Calculated properties

Task: estimate the r2SCAN+D3(BJ)+SOC result for Te substituting for As (next to 3 Al and 1 In) in In4Al3As7 (space group Imm2) (1 in 14) (remark: doubtful: it includes the strain energy of another functional's geometry).
Answer: substitution energy 1.2 eV

Task: estimate the DFT-PBEsol result for an In-for-Hg substitution (site 1 of 3) in CdHgTe2 (space group Pm, no. 6) (substitution level 1/6) (remark: doubtful).
Answer: substitution energy 0.1 eV

Q: What does DFT-r2SCAN give for a C-for-Ge substitution in GeSi5 (space group Amm2, no. 38) (substitution level 1/12)?
A: The substitution energy is 1.4 eV.

Q: What does AM05 give for an As-for-Sb substitution (5-fold site) in BiRh4Sb3Sr2 (space group C222, no. 21) (substitution level 1/9) (remark: doubtful: it includes the strain energy of another functional's geometry)?
A: The substitution energy is -0.1 eV.

Task: estimate the r2SCAN+rVV10 result for Lu substituting for Ta in TaTe4 (space group C2/c) (1 in 6) (remark: doubtful: it includes the strain energy of another functional's geometry).
Answer: substitution energy -2.3 eV

Q: What does TM give for a Pt-for-Ni substitution in CuNiZnZr (space group F-43m, no. 216) (substitution level 1/8) (remark: doubtful: it includes the strain energy of another functional's geometry)?
A: The substitution energy is -0.8 eV.

Q: What does TM give for a Ta-for-Sc substitution (next to 3 C) in C3OSc8 (space group R-3m, no. 166) (substitution level 1/16) (remark: doubtful: it includes the strain energy of another functional's geometry)?
A: The substitution energy is 0.0 eV.

Task: estimate the DFT-PBEsol result for a Mg-for-In substitution in InTi3 (space group Pm-3n, no. 223) (substitution level 1/8).
Answer: substitution energy 1.6 eV

Task: estimate the r2SCAN+rVV10 result for In substituting for Sn (6-fold site) in Sn4SbP2 (space group R-3m) (1 in 16) (remark: doubtful: it includes the strain energy of another functional's geometry).
Answer: substitution energy -0.2 eV

Task: estimate the DFT-r2SCAN result for an Au-for-Ta substitution in D022 Al3Ta (space group I4/mmm, no. 139) (substitution level 1/9).
Answer: substitution energy 1.8 eV

Task: estimate the SG4 result for Tl substituting for Sn (next to 1 Ge and 3 Sn) in Sn5Ge4Si3 (space group Cm) (1 in 15) (remark: doubtful: it includes the strain energy of another functional's geometry).
Answer: substitution energy 0.7 eV

Q: What does DFT-PBEsol give for a Ge-for-As substitution in SC16 AsGa (substitution level 1/16)?
A: The substitution energy is 0.7 eV.